{"formula": "molybdenum phosphide", "sg": "P3m1, trigonal", "case": "Cd_{Mo} defect, 1 out of 18", "xc": "HSE06 hybrid DFT", "density of states within about 0.4 eV of the Fermi level [states/eV per atom]": 0.285}
{"formula": "MnP-type palladium monogermanide(110) slab", "sg": "Pnma, orthorhombic", "case": "thickness t = 6.1 Å", "xc": "HSE06 hybrid DFT", "work function [eV]": 4.59}
{"formula": "Pd8Ag5Au intermetallic", "sg": "C2/m, monoclinic", "xc": "PET-OMAD-S (machine-learned potential)", "volume [Å³ per atom]": 15.4}
{"formula": "SrPb2O2Cl2", "sg": "C2/m", "case": "neutral Li interstitial, 28-atom cell", "xc": "HSE06 hybrid DFT", "computed widest gap near the Fermi level [eV]": 3.123, "computed gap between filled and empty levels [eV]": 0.000}
{"formula": "HfZr2TiN4", "sg": "P-6m2", "xc": "optB88-vdW", "remark": "doubtful: it includes the strain energy of another functional's geometry", "formation energy [eV per atom]": -1.97}
{"formula": "zirconium tungsten nitride Zr3W3N4", "sg": "C2, monoclinic", "xc": "r2SCAN meta-GGA", "density of states within about 0.4 eV of the Fermi level [states/eV per atom]": 0.432}
{"formula": "Br1 K5 O2 Pd1", "sg": "P4/mmm, tetragonal", "case": "Br_{Pd}× defect, calculated in a cell of 36 atoms", "xc": "r2SCAN meta-GGA", "mean outward shift of the defect site's first shell of neighbours [Å]": 0.041, "largest shift of a host atom [Å]": 0.053}
{"formula": "calcium rhodium silicide CaRhSi", "sg": "P4/nmm, tetragonal", "case": "(100) surface plane, thickness t = 10.2 Å", "xc": "rev-vdW-DF2", "work function [eV]": 3.47}
{"formula": "triclinic CaSi2O5", "case": "Sb_{Si} defect (site 5 of 5), 1 out of 8", "xc": "SCAN+rVV10", "net spin moment of the cell [μB]": 1, "largest spin moment on one atom [μB]": 0.223}
{"formula": "zirconium tantalum carbide Zr3Ta5C8", "sg": "Cm, monoclinic", "case": "Va_{C}× defect (site 6 of 8), calculated in a cell of 48 atoms", "xc": "HSE03", "density of states within about 0.4 eV of the Fermi level [states/eV per atom]": 0.230}
{"formula": "strontium nickel germanide SrNiGe3", "sg": "I4mm, tetragonal", "case": "Co_{Ni} defect, 1 out of 5", "xc": "rVV10", "density of states within about 0.4 eV of the Fermi level [states/eV per atom]": 0.361}
{"formula": "Fe3CoNi intermetallic", "case": "(11-20)-cut slab, roughly 7 Å in thickness, outermost Fe sites occupied by Ru", "xc": "r2SCAN meta-GGA", "net magnetic moment [μB per atom]": 2.09}